tetragonal tungsten phosphide (W₂P) (I4/mcm, tetragonal) by PBEsol -> calculated density 15.79 g/cm³, mean NN distance 2.482 Å, unit-cell parameter a 5.705 Å, lattice parameter c 5.152 Å, ⟨d⟩ from the P site to its 10 NNs 2.501 Å
cubic Hf-Ru-Rh-Al compound HfRuRhAl (F4̄3m, cubic) by r2SCAN -> calculated density 11.27 g/cm³, mean NN distance 2.696 Å, unit-cell parameter a 6.226 Å, ⟨d⟩ from the Rh site to its 8 NNs 2.696 Å
tetragonal Y-Zr-Ni compound YZr₂Ni₂ (I4/mmm, tetragonal) by r2SCAN -> calculated density 6.457 g/cm³, mean NN distance 2.638 Å, unit-cell parameter a 4.468 Å, lattice parameter c 10.02 Å, ⟨d⟩ from the Zr site to its 4 NNs 2.611 Å
InGa4AlNP5 (Cm) by r2SCAN -> calculated density 4.203 g/cm³, mean NN distance 2.241 Å, unit-cell parameter a 19.64 Å, unit cell dimension b 3.812 Å, lattice parameter c 6.593 Å, angle between the a and c axes of the conventional cell 109.3 deg
rhombohedral calcium lanthanum tantalum oxide (Ca₂LaTaO₆) (R3̄, rhombohedral) by HSE06 -> calculated density 5.709 g/cm³, mean NN distance 2.103 Å, unit-cell parameter a 5.915 Å, lattice parameter c 14.29 Å, ⟨d⟩ from the Ca site to its 3 NNs 2.318 Å
ZrSe (P63mc) by PBEsol -> calculated density 6.147 g/cm³, mean NN distance 2.609 Å, unit-cell parameter a 3.503 Å, lattice parameter c 8.653 Å, minimum Zr–neighbor distance d_min 2.609 Å
KSrIrH6 (F-43m) by r2SCAN -> calculated density 4.655 g/cm³, mean NN distance 1.914 Å, unit-cell parameter a 7.740 Å, ⟨d⟩ from the K site to its 12 NNs 2.749 Å
trigonal lithium niobium bismuth oxide (Li₃Nb₂BiO₉) (P3̄m1, trigonal) by HSE06 -> calculated density 4.933 g/cm³, mean NN distance 2.022 Å, unit-cell parameter a 5.537 Å, lattice parameter c 7.096 Å, ⟨d⟩ from the Li site to its 12 NNs 2.749 Å
tetragonal indium aluminum telluride (InAlTe₂) (I4/mcm, tetragonal) by PBEsol -> calculated density 5.692 g/cm³, mean NN distance 2.821 Å, unit-cell parameter a 8.333 Å, lattice parameter c 6.672 Å, ⟨d⟩ from the Te site to its 2 NNs 2.649 Å
Ti3GeO8 (P-4m2) by r2SCAN -> calculated density 2.039 g/cm³, mean NN distance 1.774 Å, unit-cell parameter a 5.831 Å, lattice parameter c 8.248 Å, mean nearest-neighbour (NN) distance of titanium for a coordination number of 4 1.803 Å, mean nearest-neighbour (NN) distance of germanium for a coordination number of 4 1.734 Å
cubic Sc-Ag compound ScAg₅ (F4̄3m, cubic) by r2SCAN -> calculated density 8.677 g/cm³, mean NN distance 2.857 Å, unit-cell parameter a 7.647 Å, average distance from the Ag site to its first coordination shell 2.904 Å
K2ThSnS4 (P2/m) by r2SCAN -> calculated density 4.109 g/cm³, mean NN distance 2.916 Å, unit-cell parameter a 7.361 Å, unit cell dimension b 4.219 Å, lattice parameter c 7.629 Å, angle between the a and c axes of the conventional cell 108.1 deg
Mg3HgO4 (C2/m) by r2SCAN -> calculated density 6.556 g/cm³, mean NN distance 2.108 Å, unit-cell parameter a 10.38 Å, unit cell dimension b 3.093 Å, lattice parameter c 5.427 Å, angle between the a and c axes of the conventional cell 101.3 deg
orthorhombic Fr₂Cd₂BrCl₅ (Amm2, orthorhombic) by HSE06 -> calculated density 4.576 g/cm³, mean NN distance 2.892 Å, unit-cell parameter a 6.642 Å, unit cell dimension b 7.672 Å, lattice parameter c 13.22 Å, mean nearest-neighbour (NN) distance of cadmium for a coordination number of 6 2.671 Å
triclinic Zn₂SnSiBiAs₃ (P1, triclinic) by r2SCAN -> calculated density 5.817 g/cm³, mean NN distance 2.469 Å, unit-cell parameter a 5.874 Å, unit cell dimension b 5.915 Å, lattice parameter c 7.149 Å, ⟨d⟩ from the Bi site to its 4 NNs 2.719 Å
rock-salt CdO, uniaxial strain ε = -2.4% along [001] by r2SCAN -> calculated density 8.239 g/cm³, mean NN distance 2.296 Å, shortest Cd–neighbor distance in the first coordination shell 2.296 Å, first-shell Cd bond distance (max.) 2.374 Å, mean strain normal to the load axis 0.883 %; vs lab value: unstrained CdO (Fm-3m): density = 8.15 g/cm³ (293 K, crystalline)